Task: estimate the HSE06 result for the (0001) surface of Fe3As (P63/mmc) (8.4 Å film).
Answer: magnetic moment 2.30 μB per atom

Q: What does r2SCAN+rVV10 give for PtNi3Ge4 (Pm)?
A: The density of states within about 0.4 eV of the Fermi level is 0.308 states/eV per atom.

Task: estimate the TM result for neutral Pd<sub>Ga</sub> in Mg-Pd-Ga compound MgPd<sub>2</sub>Ga (P6<sub>3</sub>/mmc, No. 194) (32-atom supercell, referenced to the pure elements) (remark: doubtful: it includes the strain energy of another functional's geometry).
Answer: formation energy 1.49 eV

Task: estimate the r2SCAN result for CsI<sub>2</sub>Br (Pnma, No. 62).
Answer: lattice constant a 10.99 Å, lattice constant b 6.721 Å, lattice constant c 9.852 Å, density 4.260 g/cm³, mean distance to the nearest neighbour 3.054 Å and shortest distance between two atoms 2.840 Å